{"compound": "PrC12Br2", "space_group": "C2/m, no. 12", "method": "r2SCAN+rVV10", "formation energy from the elements [eV atom⁻¹]": -0.37}